First-principles data

| crystal | system | method | remark | result |
|---|---|---|---|---|
| reaction H2O* + O* → 2 OH* on Ru(0001) precovered with 9.8 CO per nm² | 1.02 nm² cell | RPBE//rev-vdW-DF2 | - | activation barrier from the separately adsorbed reactants 0.67 eV; reverse activation barrier from the separately adsorbed products 0.43 eV; energy of the transition state less that on the clean surface, both relative to the gas 0.61 eV |
| surface reaction CH3C(O)NCH(ads) + O(ads) → CH3C(O)NC(ads) + OH(ads) on Cu(111) | - | RPBE//rev-vdW-DF2 | - | activation barrier from the separately adsorbed reactants 0.48 eV |
| TiBr4* + Al* -> TiBr3* + AlBr* step on the Al-terminated Al3Ti(110) slab | - | optB88-vdW//rev-vdW-DF2 | the same calculation in rev-vdW-DF2 missed its lab check; the program warned about an electronic state | activation barrier from the separately adsorbed reactants 0.54 eV |
| MoCl5* + SiI3* → MoCl4* + SiClI3* on Mo3Si(110) (Si termination) | - | RPBE//rev-vdW-DF2 | - | activation barrier from the separately adsorbed reactants 1.05 eV |
| reaction MoCp2* + O* → Mo(cyclo[CCHCHCHCH])(Cp)* + OH* on Mo(110) | - | RPBE//rev-vdW-DF2 | - | activation barrier from the separately adsorbed reactants 1.65 eV |
| RhH(CO)2* + H* -> Rh(CO)2* + H2* on Al/Rh-terminated RhAl (110) | - | optB88-vdW//rev-vdW-DF2 | the same calculation in rev-vdW-DF2 missed its lab check | activation barrier from the separately adsorbed reactants 1.92 eV |
| NH3* + Br* → NH2* + HBr* on the Si-terminated (10-11) surface of hexagonal MoSi2 | - | rev-vdW-DF2 | this method missed its lab check; the surface itself rearranges | activation barrier from the separately adsorbed reactants 1.47 eV |
| surface reaction Ni(CH2CHCH2)2(ads) + H(ads) → Ni(CH2CHCH2)(ads) + CH3CHCH2(ads) on Ni(111) | - | RPBE//rev-vdW-DF2 | the saddle is only one stage's, and another may be higher; DFT didn't follow the whole path | activation barrier from the separately adsorbed reactants 1.10 eV |
| surface reaction hfac(ads) + N2H4(ads) → Hhfac(ads) + NH2NH(ads) on Ir(111) | Hhfac: hexafluoroacetylacetone (enol), hfac: hexafluoroacetylacetonate | RPBE//rev-vdW-DF2 | a lower minimum lies just before the saddle | activation barrier from the separately adsorbed reactants 0.04 eV |
| dehydrogenation of CH3CH2OH* to CH3CH2O* by adsorbed N,N'-dimethylacetamidinate to form the adsorbed amidine on Rh(111) | HMe-amd: N,N'-dimethylacetamidine, Me-amd: N,N'-dimethylacetamidinate | r2SCAN+rVV10//rev-vdW-DF2 | the same calculation in rev-vdW-DF2 missed its lab check; the slab's lower magnetic state isn't used | activation barrier from the separately adsorbed reactants 0.20 eV |
| the reaction Al(CH3CH(CH2)CH3)2* + TaCl5* → Al(CH3CH(CH2)CH3)2Cl* + TaCl4* on Al-terminated Al3Ta(110) | - | rev-vdW-DF2 | this method missed its lab check; a lower minimum lies just before the saddle | activation barrier from the separately adsorbed reactants 0.11 eV |
| W(110) surface reaction step AlH3F(s) + WOF3(s) → WHOF3(s) + AlH2F(s), with (s) denoting an adsorbed surface species | - | optB88-vdW//rev-vdW-DF2 | the same calculation in rev-vdW-DF2 missed its lab check; the saddle is only one stage's, and another may be higher; DFT didn't follow the whole path | activation barrier from the separately adsorbed reactants 1.37 eV |
| Langmuir–Hinshelwood step Al(N(CH3)2)3* + RuF5* → Al(N(CH3)2)3F* + RuF4* on the Al-terminated RuAl(100) slab | - | rev-vdW-DF2 | this method missed its lab check; the saddle has no imaginary mode on a rigid slab; further bonds break past the saddle | activation barrier from the separately adsorbed reactants 0.12 eV |
| the reaction CoHCl* + H* → CoCl* + H2* on Al/Co-terminated CoAl(110) | - | r2SCAN+rVV10//rev-vdW-DF2 | the same calculation in rev-vdW-DF2 missed its lab check; the energy of spin polarization is rev-vdW-DF2's; the program warned about an electronic state; may be too high, as its change with spin is borrowed; only an estimate, as no saddle converged; the slab's lower magnetic state isn't used; the top lies below the separated reactants or products | activation barrier from the separately adsorbed reactants 1.03 eV |